Calculated properties

1. reaction CuCl(NH3)(g) + e⁻ → Cu(NH3)(g) + Cl⁻(g): CCSD(T)//ωB97X-D3(BJ) (remark: not checked against measurements) thermochemical reaction threshold ΔE(0 K) 1.56 eV
2. gas-phase dissociative electron attachment e⁻ + PCl2(OSiMe3) → PCl2 + OSiMe3⁻: r2SCAN-D4//ωB97X-D3(BJ) (remark: not checked against measurements) thermochemical reaction threshold ΔE(0 K) 1.38 eV
3. gas-phase dissociative ionization e⁻ + BCl(OEt) → BCl⁺ + OEt + 2 e⁻: CCSD(T)//ωB97X-D3(BJ) (remark: not checked against measurements; a structure keeps a stray imaginary mode) thermochemical reaction threshold ΔE(0 K) 14.03 eV
4. gas-phase ion-pair formation e⁻ + LaCl2(NEtMe) → LaCl(NEtMe)⁺ + Cl⁻ + e⁻: B2GP-PLYP-D3(BJ)//ωB97X-D3(BJ) (remark: not checked against measurements) thermochemical reaction threshold ΔE(0 K) 6.96 eV
5. ionizing electron–SnCl3(NH2) collision in the gas phase that yields the SnCl3 cation, a neutral NH2 fragment and 2 free electrons: ωB97M-V//ωB97X-D3(BJ) (remark: not checked against measurements) thermochemical reaction threshold ΔE(0 K) 11.70 eV
6. reaction SnCl(NH2)2(g) + e⁻ → Sn(NH2)2⁺(g) + Cl⁻(g) + e⁻: B2GP-PLYP-D3(BJ)//ωB97X-D3(BJ) (remark: not checked against measurements) thermochemical reaction threshold ΔE(0 K) 6.92 eV
7. dissociative electron ionisation of isolated RhH(OAc)2 (products: RhH(OAc), rearranged OAc⁺, 2 e⁻): PBE0-D3(BJ)//ωB97X-D3(BJ) (remark: not checked against measurements) thermochemical reaction threshold ΔE(0 K) 11.85 eV
8. gas-phase ion-pair formation e⁻ + AlCl(NEtMe) → Al(NEtMe)⁺ + Cl⁻ + e⁻: CCSD(T)//ωB97X-D3(BJ) (remark: not checked against measurements) thermochemical reaction threshold ΔE(0 K) 7.59 eV
9. gas-phase dissociative electron attachment e⁻ + nBuOH → CH3CH2CH2CH2O⁻ + H, parent molecule: 1-butanol: CCSD(T)//ωB97X-D3(BJ) (remark: not checked against measurements) thermochemical reaction threshold ΔE(0 K) 2.67 eV
10. the gas-phase ion-pair formation e⁻ + Ag(PMe3) → Ag⁻ + PMe3⁺ + e⁻: ωB97M-V//ωB97X-D3(BJ) (remark: not checked against measurements) thermochemical reaction threshold ΔE(0 K) 7.17 eV
11. gas-phase dissociative ionization e⁻ + ZrCl2(OiPr) → ZrCl2⁺ + OiPr + 2 e⁻: r2SCAN-D4//ωB97X-D3(BJ) (remark: not checked against measurements) thermochemical reaction threshold ΔE(0 K) 12.40 eV
12. the gas-phase ion-pair formation e⁻ + InH2(hmds) → InH(hmds)⁺ + H⁻ + e⁻, hmds: bis(trimethylsilyl)amido: B2GP-PLYP-D3(BJ)//ωB97X-D3(BJ) (remark: not checked against measurements) thermochemical reaction threshold ΔE(0 K) 8.23 eV